Simulation summary

formula & space group & theory & band gap E$_g$ including spin-orbit coupling (r2SCAN) [eV] \\
\hline
K3Tl(SO4)2 & P-3m1 & r²SCAN + SOC & 4.15 \\
AgAlSiSe$_4$ & I$\bar{4}$ & r²SCAN + SOC & 2.58 \\
C10H18 & P21/c & r²SCAN + SOC & 4.95 \\
C10H8CdClN3S & P-1, No. 2 & r²SCAN + SOC & 2.74 \\